Calculated properties

(100) surface of Si₀.₅Ge₀.₅ whose dimers each carry OH on silicon and H on germanium, on alternate sides of the row, etch step (*Ge)2(*GeH)Si(OH) + HF(g) + HF(g) → (*Ge)2SiF(OH) + *GeH2 + HF(g) (HF breaking the Si-Ge dimer bond, with a second HF as the proton's relay), attack on the 2.46 Å bond of the Si with pre-reaction bonds to O (1.66 Å) and Ge (2.39, 2.39, 2.46 Å), in a cell of 1.22 nm² | transition-state theory on RPBE//r2SCAN+rVV10 (remark: r2SCAN+rVV10 missed its lab check on barriers; a higher saddle may lie on the way; one random arrangement of the alloy) | base-10 logarithm of the first-order rate constant in s⁻¹ for reaction of the adsorbed reactant at 25 °C -9.1 | base-10 logarithm of the first-order rate constant in s⁻¹ for reaction of the adsorbed reactant at 250 °C 0.2 | base-10 logarithm of the first-order rate constant in s⁻¹ for reaction of the adsorbed reactant at 600 °C 5.2
clean β-Ga₂O₃(010) slab, surface Ga atom (bonded to H and 3 O; 0.1 Å above the adsorbate-free surface's top heavy atom) beside reacted SiH4 (split into SiH3 (on O) and H (on Ga)), adsorbate coverage of 0.73 per nm² | r2SCAN ΔSCF on r2SCAN+rVV10 geometries (remark: its lab check passed, but had no case like this; the surface is metastable, as it has a lower form; other products may be lower) | ΔBE(Ga 2p3/2) vs. the substrate peak 0.06 eV | ΔBE_initial(Ga 2p3/2) vs. substrate peak 0.12 eV | final-state contribution to the Ga 2p3/2 core-level shift relative to the substrate peak -0.06 eV
bare GaN(10-10), surface Ga atom (bonded to 3 N, and to C of the adsorbate; 0.2 Å above the adsorbate-free surface's top heavy atom) beside reacted SiHMe3 (split into C2H7Si (on N) and CH3 (on Ga)), coverage 1.01 per nm² | PBEsol ΔSCF on r2SCAN+rVV10 geometries (remark: its lab check passed, but had no case like this; its calibration, in a metal, may not carry over; other products may be lower) | EB(Ga 2p3/2) (adsorbate-free surface E_vac = 0, calibrated to one experimental line) 1121.78 eV
amorphous In-Zn oxide (In:Zn = 5:1), O atom (neighbours Zn at 1.98 Å (which has 5 O), Zn at 2.02 Å (4 O), In at 2.11 Å (6 O), In at 2.40 Å (6 O)), defect-free, quenched sample 7, 1 eV broadening, energy scale calibrated to ZnO's measured peak | LAK with a full core hole on r2SCAN geometries (remark: such values missed their lab check; a learned potential made the glass) | oxygen K-edge XAS onset (0.25 Mb cross-section threshold) 531.53 eV | spectral centroid Ec of the oxygen K-edge absorption in the range 528 to 548 eV 538.31 eV | position of the 1st of 4 absorption peaks at the O K edge 534.5 eV | photon energy of O K-edge absorption peak 2 of 4 536.4 eV | energy position of peak 3 of 4 in the O K-edge absorption spectrum 539.5 eV | O K-edge XAS peak position (4th of 4 peaks) 544.3 eV
monoclinic hafnium oxide, C_O–Sc_Hf, Q = +1, S = 1, O site, CN 3, avg. d(O–Hf) = 2.08 Å, ~C1 | hybrid DFT (HSE06) (remark: such values missed their lab check; the ground state is unsure; not corrected for spin contamination) | electron spin dipole-dipole part of the fine-structure parameter D 16428 MHz | unsigned ZFS E value (electron spin dipolar term only) 168 MHz
the reaction MoOCl4* → MoOCl3* + Cl* on Mo(321) precovered with 5.4 Al per nm², 1.11 nm² cell | harmonic transition-state theory on r2SCAN+rVV10//rev-vdW-DF2 (remark: the same calculation in rev-vdW-DF2 missed its lab check on clean surfaces' barriers; an adsorbed state may be short-lived; it may split as it lands; may be too fast, as any rise to the separated fragments isn't counted) | decadic logarithm of the forward rate coefficient in s⁻¹ at 200 °C 12.4 | decadic logarithm of the forward rate coefficient in s⁻¹ at 300 °C 12.4 | decadic logarithm of the forward rate coefficient in s⁻¹ at 400 °C 12.4
S vacancy near the interface of amorphous HfO₂ on monolayer MoS₂, 1.5 Å into the monolayer MoS2 from interface 1, at a site bonded to 3 Mo, Fermi level at the VBM of monolayer MoS2, against orthorhombic S8 | HISS (remark: one site in one model; a nearby site is lower; a lower state of another sort isn't counted; a broken-symmetry spin state; not checked against measurements) | defect formation energy E_f for q = -1 4.37 eV
amorphous In-Ga oxide (In:Ga = 1:5), O atom (bonded to 1 In and 2 Ga; 3.80 Å from the defect) at an O vacancy holding one H (charge -1; as H on metal; the missing O was bonded to 1 In and 2 Ga; nearest metals Ga at 1.8 Å, In at 2.1 Å, Ga at 2.1 Å, Ga at 3.4 Å and Ga at 3.6 Å) | HSE06 on r2SCAN geometries (remark: such values missed their lab check; a learned potential made the glass; metals trap two of the electrons, and in HSE06 such forms are almost never as stable as charge +1) | ¹⁷O quadrupolar coupling constant C_Q 5.53 MHz
elementary step Ru(cymene)(chd)(ads) → Ru(cyclo[C(CH(CH₂)(CH₃))CHCHC(CH₃)CHCH])(chd)(ads) + H(ads) on Ru(101̄5) at a CO precoverage of 5.9 nm⁻², 1.69 nm² cell, chd: 1,3-cyclohexadiene, cymene: p-cymene | optB88-vdW//rev-vdW-DF2 (remark: the same calculation in rev-vdW-DF2 missed its lab check on clean surfaces' barriers; an adsorbate's ring lies on the surface, and has nearly left its metal) | Ea from the adsorbed reactant 0.99 eV
α-cristobalite SiO₂(101) slab bearing 4.9 single silanols (≡Si-OH) per square nanometer of surface, band of the bend of CH bonded to two C and Hf (mixed with the C-C stretch of CH bonded to two C and Hf; the highest in wavenumber of 5 such; 4 modes per cell) at the reacting site after the step O-Hf(C5H5)2Cl* + H2O → O-Hf(C5H5)2(OH)* + HCl (earlier: HfCp2Cl2 binds at O-H and loses Cl as HCl), 1.6 nm² per periodic cell | r2SCAN+rVV10 (remark: not checked against measurements; the product may have lower forms) | IR intensity per cell with the field normal to the surface 2.7 km/mol
one F atom on free-standing graphene with a divacancy whose 4 rim atoms are replaced by O | HSE06-D3(BJ) on r2SCAN+rVV10 geometries (remark: r2SCAN+rVV10 missed the one such barrier measured; the atom probably desorbs more easily than it passes; partly strain, at r2SCAN+rVV10's lattice constant) | activation barrier for migration from the landing site through the 2D layer 4.77 eV
β-Si3N4(0001) with 6.0 NH2 and 6.0 NH per nm², band of the antisymmetric N-H stretch of weakly hydrogen-bonded NH2 bonded to Si (3 modes per cell) at the reacting site before the step N-H* + Si(nPr)(OMe)3 → N-Si(nPr)(OMe)2* + MeOH, 1.5 nm² cell | rev-vdW-DF2 (remark: such values missed their lab check in r2SCAN+rVV10) | harmonic band position averaged over modes with intensities as weights 3491 1/cm
pristine (110) face of RuAl, ordered monolayer of the amine C4H11N (R-NH2 → RNH2*, R = butyl), molecular coverage 3.19 nm⁻², 2 per periodic cell | BEEF-vdW on rev-vdW-DF2 geometries (remark: not checked against measurements; r2SCAN+rVV10's magnetism here may be an artefact) | energy of reaction per attached molecule starting from the unfunctionalised substrate and the gas (negative if downhill) -0.97 eV | surface work function prior to functionalisation 4.91 eV
layered hexagonal (held flat) GaN with Sr on 16.7% of the cation sites and Ge on 16.7% of the cation sites, stress-free, one quasi-random Ga32Sr8Ge8N48 cell | r2SCAN+rVV10 | volume/cation 25.26 Å³ | ratio of the c to the a lattice parameter 1.413
loss of one H atom from adsorbed SiH₂F to the Co/Si-terminated CoSi₂(110) surface, leaving SiHF* and H* | r2SCAN+rVV10//rev-vdW-DF2 (remark: not checked against measurements) | reaction energy with each species adsorbed separately 0.03 eV
aqueous [Pd(C₃H₃O₄)(H₂O)₃]⁺ ion, square planar, singlet, ligand bound by 1 carboxyl O, protonated at carboxyl O; ligand, in any protonation state: malonate | ωB97M-V/SMD//B3LYP-D4 with 12 explicit outer waters | Σq_IAO(outer H2O) 0.47 e
surface reaction CC(CF₃)O_ads → CF₃CO_ads + C_ads over Ir(100) | harmonic transition-state theory on RPBE//rev-vdW-DF2 | decadic logarithm of the forward rate coefficient in s⁻¹ at 200 °C 4.5 | decadic logarithm of the forward rate coefficient in s⁻¹ at 300 °C 6.0 | decadic logarithm of the forward rate coefficient in s⁻¹ at 400 °C 7.0 | log10 of the site-normalized backward rate constant in s⁻¹ at unit coverages, 300 °C -0.6
θ-Al2O3 (C2/m), Hf on Al's site next to interstitial H, in its lowest form at each charge | DD-r2SCAN (remark: the pair may not be bound; not checked against measurements) | lowest principal value of the defect elastic dipole, q = +2, Fermi energy at the valence-band maximum (expansion positive) 15.0 eV | second-largest principal value of the elastic dipole tensor Pij at q = +2 with the Fermi level at the valence band edge (positive sign for expansion) 22.1 eV | elastic dipole tensor, max. principal value (q = +2, EF at VBM, > 0 for expansion) 22.7 eV
aqueous conversion of [La(C4H5O6)(H2O)7]²⁺ (square antiprismatic, singlet, ligand bound by 1 carboxyl O, protonated at alcohol O ×2 and carboxyl O) to [La(C4H5O6)(H2O)6]²⁺ (dodecahedral, singlet, ligand bound by 1 alcohol OH and 1 carboxyl O, protonated at alcohol O, carboxyl O and coordinated alcohol O), balanced by liquid water; ligand, in any protonation state: L-tartrate | ωB97M-V/SMD//B3LYP-D4 with no outer waters (remark: not checked against measurements) | standard Gibbs energy difference (products − reactants) at 25 °C -7.2 kJ/mol
Rh(cyclo[CCHCHCHCH])(CH₂CHCHCH₂)/Rh(100) | rev-vdW-DF2 (remark: this method missed its lab check; an adsorbate's ring lies on the surface, and has nearly left its metal) | ΔEf (vs. Rh(s), CH₄(g), H₂(g)) 6.79 eV
gaseous MnCp(C2Me2)(CO), name: (2-butyne)(carbonyl)(cyclopentadienyl)manganese | G0W0@ωB97X-D3(BJ)//ωB97X-D3(BJ) (remark: not checked against measurements; a ground state's spin is unsure) | BE of occupied level 7 (levels counted from the highest, degeneracies grouped) 9.0 eV | BE of occupied level 8 (levels counted from the highest, degeneracies grouped) 9.0 eV | BE of occupied level 9 (levels counted from the highest, degeneracies grouped) 9.5 eV | BE of occupied level 10 (levels counted from the highest, degeneracies grouped) 9.9 eV | BE of occupied level 11 (levels counted from the highest, degeneracies grouped) 9.9 eV | BE of occupied level 12 (levels counted from the highest, degeneracies grouped) 10.1 eV
Si–N bond-breaking reaction of Si(NH₂)F₂-NHSiH₃ (a cluster representing silicon nitride) with HF and HCl in water, 3 extra explicit H2O, [preassociated etchant] = 1 M, associative mechanism | ωB97M-V/C-PCM//B3LYP-D4 (remark: this method missed its lab check; probably overstates the barrier, as another protonated group would leave first; ωB97M-V's Si-N barriers are far below those from measured etch rates) | Gibbs free energy of activation ΔG‡ at 25 °C for the greatest climb from the reactants or any previously reached minimum 65.4 kJ/mol | log10(k_Eyring/s⁻¹) per bond at 25 °C with 1 mol/L pre-associated etchant 1.3
gaseous PH2Br, name: bromophosphine | binary-encounter-Bethe (BEB) theory on G0W0 levels//ωB97X-D3(BJ) (remark: this method missed its lab check) | peak total electron-impact ionisation cross-section 8.95 Å²
polar orthorhombic (Pca21) ZrO₂ with Ga on 6.25% of the cation sites and compensating vacancies on 1.56% of the O sites, (111) film, +1% biaxial strain, Zr₃₀Ga₂O₆₃ SQS cell, homogeneous polarization switching with polar and spacer layers interchanged | DFT (r2SCAN) (remark: not checked against measurements) | energy barrier to polarisation reversal, ΔEb 26.4 meV per formula unit | energy difference between the reversed and initial states at fixed dopant positions 22.7 meV per formula unit | Ps = ΔP/2 along the c axis 38.2 μC cm⁻²
non-crystalline Sc₂O₃, one triplet O2 molecule, most favorable site in one cell, center to nearest glass atom 1.09 Å before insertion, shortest contact after insertion 2.15 Å for O–Sc, no thermal motion | r2SCAN+rVV10 (remark: a learned potential made the glass; bonds of the glass change; the search can miss sites where the gas takes an electron or reacts; the gas is partly an ion, which semilocal DFT favours; some of the gas's spin passes to the glass) | QTAIM charge of the molecule -0.86 e | on-molecule spin as a fraction of the free-molecule spin (S/S_free) 0.46 | intramolecular bond length 1.347 Å | largest atomic displacement u_max (glass atoms only) 1.41 Å | glass deformation energy E_def 2.96 eV
reaction RhCl(CO)₂* → Rh(CO)₂* + Cl* on Si-terminated MnP-type RhSi(011) (axes b < a < c) precovered with 12.6 H per nm², slab cell with a surface area of 1.58 nm² | harmonic transition-state theory on optB88-vdW//rev-vdW-DF2 (remark: the same calculation in rev-vdW-DF2 missed its lab check on clean surfaces' barriers; the layer rearranges into a higher form than its reference, and a lower one may exist; may be too fast, as any rise to the separated fragments isn't counted) | common logarithm of the reaction probability per surface collision from the gas phase at 300 °C, layer blocking not included 0.0
one Na atom on free-standing pristine monolayer 1H-WSe2, at 4% biaxial tension | RPBE on r2SCAN+rVV10 geometries (remark: not checked against measurements) | ΔE‡ for passage through the sheet, relative to the landing site 4.20 eV
the gas-phase ligand exchange Ir(cod)Cp + AlCl3 → Ir(cod)Cl + AlCpCl2, cod: 1,5-cyclooctadiene | PBE0-D3(BJ)//ωB97X-D3(BJ) (remark: not checked against measurements) | enthalpy of reaction at 298 K 145.5 kJ/mol
3C-SiC (F-43m), Be on Si's site, 3C polytype, charge 0, spin 1, about C2v symmetry, nucleus: Si with 4 C at 1.86 to 1.89 Å, 3.66 Å from the atom with the most spin, mean of 2 alike | r2SCAN on HSE06 geometries | net spin within the atom's Voronoi cell 0.000 electrons
Zn/Mo co-substituted Pca2₁ ZrO₂ (Zn on 3.12% of cation sites, Mo on 3.12% of cation sites), stress-free, single Zr₃₀ZnMoO₆₄ special quasirandom structure, collective polarization reversal through the nonpolar tetragonal intermediate | r2SCAN+rVV10 (remark: this method missed its lab check; real films switch at far lower fields) | homogeneous-switching coercive field from the path's steepest slope, forward 6.9 MV/cm | intrinsic coercive field from max. dE/dP along the path, backward switching 7.2 MV/cm
oxygen vacancy with incorporated nitrogen near the interface between amorphous HfO₂ and the amorphous InGa₃Zn₂O₈ beneath it, 2.0 Å into the a-HfO₂ from interface 1 | TASK (remark: one site in one model; the defect moves or rebonds away from this site; includes a wider rearrangement of the stack; the same calculation in HSE06 missed its lab check) | (+5/+4) charge transition level above the VBM of amorphous InGa₃Zn₂O₈ 1.27 eV
Sc/W co-substituted Pca2₁ ZrO₂ (Sc on 12.5% of cation sites, W on 6.25% of cation sites), zero stress, single Zr₂₆Sc₄W₂O₆₄ SQS, single domain, axis 1 ∥ long axis, axis 3 ∥ P (fluorite reference) | DFT (PBEsol) (remark: not checked against measurements) | piezoelectric coefficient e33 -1.78 C/m2 | piezoelectric coefficient e31 -2.24 C/m2 | piezoelectric coefficient e32 -2.03 C/m2 | piezoelectric coefficient e15 -0.40 C/m2 | piezoelectric coefficient e24 0.69 C/m2